{"compound": "Cu2ZnSiTe4", "space_group": "Pmn21", "method": "r2SCAN", "e-ph coupling parameter for 0.1 doped holes per atom using the r²SCAN functional": 0.26, "logarithmic average phonon frequency ω_log at 0.1 holes per atom in r2SCAN [meV]": 9.3, "superconducting critical temperature Tc at a hole doping of 0.1 per atom (anisotropic theory, r2SCAN) [K]": 0.0, "superconducting critical temperature Tc at a hole concentration of 0.1 per atom in r2SCAN [K]": 0.0}
{"compound": "Sc4C3", "space_group": "I-43d", "method": "r2SCAN", "e-ph coupling parameter for 0.1 doped holes per atom using the r²SCAN functional": 0.39, "logarithmic average phonon frequency ω_log at 0.1 holes per atom in r2SCAN [meV]": 27.4, "superconducting critical temperature Tc at a hole doping of 0.1 per atom (anisotropic theory, r2SCAN) [K]": 0.8, "superconducting critical temperature Tc at a hole concentration of 0.1 per atom in r2SCAN [K]": 1.0}
{"compound": "LiBeP", "space_group": "P4/nmm", "method": "r2SCAN", "e-ph coupling parameter for 0.1 doped holes per atom using the r²SCAN functional": 0.44, "logarithmic average phonon frequency ω_log at 0.1 holes per atom in r2SCAN [meV]": 34.0, "superconducting critical temperature Tc at a hole doping of 0.1 per atom (anisotropic theory, r2SCAN) [K]": 2.3, "superconducting critical temperature Tc at a hole concentration of 0.1 per atom in r2SCAN [K]": 2.3}
{"compound": "Ag2ZnSnS4", "space_group": "I-42m", "method": "r2SCAN", "e-ph coupling parameter for 0.1 doped holes per atom using the r²SCAN functional": 0.42, "logarithmic average phonon frequency ω_log at 0.1 holes per atom in r2SCAN [meV]": 12.7, "superconducting critical temperature Tc at a hole doping of 0.1 per atom (anisotropic theory, r2SCAN) [K]": 0.6, "superconducting critical temperature Tc at a hole concentration of 0.1 per atom in r2SCAN [K]": 0.6}